{"compound": "TiRuGe", "space_group": "Ima2", "system": "r2SCAN structure, axes c < a < b", "method": "LAK + Boltzmann transport with a constant mean free path", "remark": "the same calculation in r2SCAN missed its lab check; so anisotropic that a polycrystal's value can lie far from the mean", "low-field ordinary Hall constant at 295 K for a field applied along the a direction (positive if hole-like) [×10⁻¹⁰ m³/C]": -6.61, "ordinary Hall coefficient for B ∥ b and ωcτ ≪ 1 at 295 K (RH < 0 for electrons) [×10⁻¹⁰ m³/C]": 11.6, "295 K low-field ordinary Hall coefficient (B along c, electrons negative, holes positive) [×10⁻¹⁰ m³/C]": -12.8, "directional mean of the ordinary Hall coefficient for ωcτ ≪ 1 at 295 K (RH < 0 for electrons) [×10⁻¹⁰ m³/C]": -2.58}
{"compound": "amorphous Si36F8O68 representing fluorosilicate glass (SiOF) with 7 at.% F", "system": "reaction Si-F + H2O → Si-OH + HF of one molecule with one Si-F bond, cleavage of one 1.58 Å bond chosen for a low-lying transition state, between an attacked Si bonded to 1 F and 3 O and a leaving F bonded to 1 Si", "method": "rev-vdW-DF2 on r²SCAN+rVV10 geometries", "remark": "barely checked against measurements; the glass is a bond-switching model; probably about 0.2 eV too low, to judge by coupled cluster on molecules", "ETS (vs. free gas + empty glass) [eV]": 0.62, "E_act with respect to the molecule's most favorable state next to the bond [eV]": 0.34}
{"compound": "InF3 (01-12)", "system": "reaction In* + 3 F* + 3 SiCl4(g) → In vacancy + InCl3(g) + 3 SiFCl3(g) at a top In atom (originally bonded to 6 F), in-plane supercell area: 1.17 nm2", "method": "rev-vdW-DF2//r²SCAN+rVV10", "remark": "r2SCAN+rVV10 missed its lab check on which materials etch", "overall reaction energy per atom removed [eV]": 1.10}
{"compound": "the gas-phase ion-pair formation e⁻ + NiCpH → NiCp⁺ + H⁻ + e⁻", "method": "ωB97M-V//ωB97X-D3(BJ)", "remark": "not checked against measurements", "Eth (thermochemical, 0 K) [eV]": 8.91}
{"compound": "nickel monosilicide", "space_group": "Pnma, orthorhombic", "system": "Li_Si defect, Δμi ≤ 0 and vacancy E_f ≥ 0 as the only bounds on the rich limits, no limits from other compounds", "method": "optB86b-vdW on r²SCAN geometries", "remark": "not checked against measurements", "Li impurity formation energy in the Ni-rich limit, referenced to bulk Li [eV]": -0.55, "Li impurity formation energy in the Si-rich limit, referenced to bulk Li [eV]": 0.43}
{"compound": "NbAu2", "space_group": "P6/mmm, hexagonal", "system": "monocrystalline with (0001) top facet, current flow along [11-20], zero surface specularity", "method": "PBEsol + a Boltzmann size-effect model", "remark": "not checked against measurements; its bulk resistivity comes from a calculation that missed its lab check; the phonons aren't converged; the lattice has imaginary phonons at 295 K in one or more functionals", "electrical resistivity at T = 295 K for a square cross-section interconnect line with 5 nm width [μΩ cm]": 74.1, "electrical resistivity at T = 295 K for a square cross-section interconnect line with 10 nm width [μΩ cm]": 49.7, "electrical resistivity at T = 295 K for a square cross-section interconnect line with 20 nm width [μΩ cm]": 36.8}
{"compound": "reaction Ir(acac)* → Ir* + acac* on Ir(211)", "system": "acac: acetylacetonate", "method": "harmonic transition-state theory on rev-vdW-DF2", "remark": "this method missed its lab check on barriers; the saddle is mainly another motion than the bond's breaking", "log10 of the rate constant of the forward reaction in s⁻¹ at 200 °C": 6.4, "log10 of the rate constant of the forward reaction in s⁻¹ at 300 °C": 7.6, "log10 of the rate constant of the forward reaction in s⁻¹ at 400 °C": 8.4, "log10 kb (s⁻¹ per site, unit coverages) at 300 °C": 6.0}
{"compound": "amorphous Si3N4 with 4.3 NH2 and 4.3 NH per nm²", "system": "reaction [C5HF6O2]* + RuO4 → [C5HF6O2]O2RuO2* at a full inhibitor layer of hexafluoroacetylacetone (enol) (bound by Hhfac + NH2* → C5HO2F6* + NH3; 1.7 per nm²), 1.16 nm² cell, gas at 10 Pa", "method": "transition-state theory on rev-vdW-DF2//r²SCAN+rVV10", "remark": "not checked against measurements; its edge-sharing tetrahedra may be unusually reactive; its electronic state is in doubt; one patch of a glass that a learned potential made; the product can fall back, so it assumes a further step that takes 1 s; the slab has a lower form; with estimated vibrations", "log10(net TOF / s⁻¹) at 150 °C, without competing reactions": -3.5, "log10(net TOF / s⁻¹) at 250 °C, without competing reactions": -5.3, "log10(net TOF / s⁻¹) at 350 °C, without competing reactions": -6.5}